Calculated properties

Task: estimate the B3LYP-D4/C-PCM result for the second transition state in the aqueous cleavage of the In-P bond of In(OH)2(H2O)-PH2 (a cluster model of InP) by acid hydrolysis with H3O⁺ (no further explicit waters, etchant at 1 mol/L, hydrolysis; at this point: In-P breaks).
Answer: internuclear distance of the scissile In–P bond to the leaving group 3.782 Å and abs(ν_imag) 93 cm^-1